Computed values

| Crystal | Space group | Case | Functional | Heat of solution of In on Mo's site [eV] | Heat of solution of In on Mo's site at saturation [eV] | Change of volume by one atom of In on Mo's site [Å³] |
|---|---|---|---|---|---|---|
| V2Mo2C3 (vanadium molybdenum carbide) | C2/m | dilute In solute | r²SCAN | 2.80 | 2.86 | 4.7 |